Calculated properties

r2SCAN run on Pca2₁ Hf0.5Zr0.5O2 with 6.25% Al on cation sites and 3.12% H on anion sites, unstressed, a single quasi-random Hf15Zr15Al2O62H2 supercell, uniform P reversal in which polar and spacer layers trade places (remark: not checked against measurements) finished: energy of the switched state relative to the initial state, with the dopant sites unchanged = 32.7 meV per formula unit, Ps along c (ΔP/2) = 43.0 μC/cm²
r2SCAN+rVV10 run on Sr,W-codoped polar orthorhombic HfO2 (Pca2₁) with 3.12% Sr and 3.12% W on the cation sites, unstressed, a single quasi-random Hf30SrWO64 supercell, uniform P reversal in which polar and spacer layers trade places (remark: not checked against measurements) finished: energy of the switched state relative to the initial state, with the dopant sites unchanged = 0.9 meV per formula unit, Ps along c (ΔP/2) = 53.1 μC/cm²
PBEsol run on polar orthorhombic HfO2 (space group 29) with cation-site Sc at 6.25% and compensating O vacancies on 1.56% of the O sublattice, biaxially strained (+3%) (001) film, single Hf30Sc2O63 SQS, coherent polarization reversal through the tetragonal structure (remark: not checked against measurements; the tetragonal structure is no minimum here, so the path may pass by others) finished: energy of the switched state relative to the initial state, with the dopant sites unchanged = 6.4 meV per formula unit, Ps along c (ΔP/2) = 39.4 μC/cm²
r2SCAN run on polar orthorhombic (Pca21) HfO2 with Y on 12.5% of the cation sites and Mo on 6.25% of the cation sites, stress-free, one quasi-random Hf26Y4Mo2O64 cell, uniform polarization reversal with the polar and spacer layers swapping roles (remark: not checked against measurements) finished: energy of the switched state relative to the initial state, with the dopant sites unchanged = 6.8 meV per formula unit, Ps along c (ΔP/2) = 45.2 μC/cm²
PBEsol run on polar orthorhombic (Pca21) HfO2 with Sr on 3.12% of the cation sites and Mo on 3.12% of the cation sites, stress-free, one quasi-random Hf30SrMoO64 cell, uniform polarization reversal with the polar and spacer layers swapping roles (remark: not checked against measurements) finished: energy of the switched state relative to the initial state, with the dopant sites unchanged = 1.3 meV per formula unit, Ps along c (ΔP/2) = 53.2 μC/cm²
r2SCAN run on polar orthorhombic Hf0.5Zr0.5O2 with Ti substituting for 12.5% of the cations, biaxially strained (0%) (001) film, single Hf14Zr14Ti4O64 SQS, coherent polarization reversal through the tetragonal structure (remark: not checked against measurements; the tetragonal structure is distorted) finished: energy of the switched state relative to the initial state, with the dopant sites unchanged = 5.3 meV per formula unit, Ps along c (ΔP/2) = 48.8 μC/cm²
PBEsol run on polar orthorhombic (Pca21) Hf0.5Zr0.5O2 with Zn on 3.12% of the cation sites and compensating vacancies on 1.56% of the O sites, (111) film at +2% biaxial strain, one quasi-random Zr16Hf15ZnO63 cell, uniform polarization reversal with the polar and spacer layers swapping roles (remark: not checked against measurements) finished: energy of the switched state relative to the initial state, with the dopant sites unchanged = 10.8 meV per formula unit, Ps along c (ΔP/2) = 45.3 μC/cm²
PBEsol run on polar orthorhombic (Pca21) HfO2 with Y on 6.25% of the cation sites and compensating vacancies on 1.56% of the O sites, (111) film at +1% biaxial strain, one quasi-random Hf30Y2O63 cell, uniform polarization reversal with the polar and spacer layers swapping roles (remark: not checked against measurements) finished: energy of the switched state relative to the initial state, with the dopant sites unchanged = 13.7 meV per formula unit, Ps along c (ΔP/2) = 46.6 μC/cm²